Formula & System & Method & Remark & Estimated residual outward kinetic energy of O after escape, for a recoil energy of 9.299 eV [eV] & Estimated residual outward kinetic energy of O after escape, for a recoil energy of 11.44 eV [eV] \\
\hline
initially bare Al(111), then modified (added O: 3.6 per nm²) & recoil ejection of O from the surface, kick along the outward normal to the O atom, which has 3 O-Al bonds to the surface and is outermost, 0.83 nm² cell at 0 K & r2SCAN molecular dynamics & not checked against measurements & 0.04 & 2.74 \\